Calculated properties

compound  symmetry  method  remark  result  expt.
Nb5W4  P-3m1  r2SCAN  -  theoretical density 13.06 g/cc; mean nearest-neighbor separation 2.750 angstrom; lattice parameter a 4.589 angstrom; c-axis lattice parameter 8.365 angstrom; average of the 8 shortest interatomic distances from the Nb site 2.811 angstrom  -
Hf5BSn3  P63/mcm  r2SCAN  -  theoretical density 11.84 g/cc; mean nearest-neighbor separation 2.682 angstrom; lattice parameter a 8.434 angstrom; c-axis lattice parameter 5.733 angstrom; mean distance between the Hf site and its first-shell neighbors 2.786 angstrom  -
HgPb3Se2Te2  R3m  HSE06  -  theoretical density 8.314 g/cc; mean nearest-neighbor separation 2.988 angstrom; lattice parameter a 4.434 angstrom; c-axis lattice parameter 43.48 angstrom; average of the 6 shortest interatomic distances from the Hg site 3.037 angstrom  -
Ru3Ni5  Cmmm  PBEsol  -  theoretical density 10.73 g/cc; mean nearest-neighbor separation 2.525 angstrom; lattice parameter a 7.169 angstrom; length of lattice vector b 7.191 angstrom; c-axis lattice parameter 3.581 angstrom; average of the 12 shortest interatomic distances from the Ru site 2.539 angstrom  -
MgZnC  P42/mmc  HSE06  -  theoretical density 4.575 g/cc; mean nearest-neighbor separation 2.289 angstrom  -
MnRePt6Ni  Fmm2  PBEsol  doubtful  theoretical density 19.19 g/cc; mean nearest-neighbor separation 2.623 angstrom; lattice parameter a 3.834 angstrom; length of lattice vector b 11.54 angstrom; c-axis lattice parameter 11.50 angstrom; average of the 12 shortest interatomic distances from the Re site 2.658 angstrom  -
BaZnGa2  Cmcm  PBEsol  -  theoretical density 6.340 g/cc; mean nearest-neighbor separation 2.768 angstrom; lattice parameter a 4.978 angstrom; length of lattice vector b 10.80 angstrom; c-axis lattice parameter 6.667 angstrom; average of the 17 shortest interatomic distances from the Ba site 3.470 angstrom  -
Mn9Cd3CN2  P-3m1  r2SCAN  -  theoretical density 7.165 g/cc; mean nearest-neighbor separation 2.195 angstrom; lattice parameter a 5.754 angstrom; c-axis lattice parameter 7.045 angstrom; average of the 2 shortest interatomic distances from the Mn site 2.034 angstrom  -
CsKInBi  R3m  PBEsol  -  theoretical density 4.846 g/cc; mean nearest-neighbor separation 3.388 angstrom; lattice parameter a 5.275 angstrom; c-axis lattice parameter 21.15 angstrom; average of the 6 shortest interatomic distances from the K site 3.508 angstrom  -
SiSeS  P2/m  r2SCAN  -  theoretical density 4.018 g/cc; mean nearest-neighbor separation 2.311 angstrom; lattice parameter a 5.585 angstrom; length of lattice vector b 3.393 angstrom; c-axis lattice parameter 6.077 angstrom; lattice angle β of the conventional cell 92.97 °  SiSeS (phase not stated): density = 2.67 g/cm³ (orthorhombic, shock-synthesised, X-ray density)
GaSbSe  Cm  r²SCAN+rVV10  -  theoretical density 5.095 g/cc; mean nearest-neighbor separation 2.514 angstrom; lattice parameter a 15.58 angstrom; length of lattice vector b 3.906 angstrom; c-axis lattice parameter 6.315 angstrom; lattice angle β of the conventional cell 113.4 °  -
In3PAsSb  P3m1  r2SCAN  -  theoretical density 5.329 g/cc; mean nearest-neighbor separation 2.634 angstrom; lattice parameter a 4.376 angstrom; c-axis lattice parameter 43.00 angstrom; average of the 4 shortest interatomic distances from the In site 2.685 angstrom  -
YZrNO2  I212121  HSE06  -  theoretical density 5.683 g/cc; mean nearest-neighbor separation 2.143 angstrom; lattice parameter a 5.636 angstrom; length of lattice vector b 5.778 angstrom; c-axis lattice parameter 8.116 angstrom; average of the 6 shortest interatomic distances from the Zr site 2.136 angstrom  -
ZrCo3Ge2Si2  Pm  r2SCAN  -  theoretical density 7.133 g/cc; mean nearest-neighbor separation 2.362 angstrom; lattice parameter a 4.932 angstrom; length of lattice vector b 3.726 angstrom; c-axis lattice parameter 6.015 angstrom; lattice angle β of the conventional cell 98.61 °  -
FeTe  Fm-3m  PBEsol  not the ground state; doubtful  theoretical density 7.824 g/cc; mean nearest-neighbor separation 2.690 angstrom; lattice parameter a 5.380 angstrom; average of the 6 shortest interatomic distances from the Fe site 2.690 angstrom  FeTe (tetragonal, P4/nmm): density = 6.8 g/cm³ (298 K)
LiIrGe2O6  R3  r2SCAN  -  theoretical density 7.611 g/cc; mean nearest-neighbor separation 1.889 angstrom; lattice parameter a 5.022 angstrom; c-axis lattice parameter 13.20 angstrom; average of the 6 shortest interatomic distances from the Ge site 1.941 angstrom  -